DFT results

Compound & Symmetry & Method & Calculated E_gap [eV] \\
\hline
Sn3GeSi2N8 & C2, monoclinic & HSE06@PBE & 2.13 \\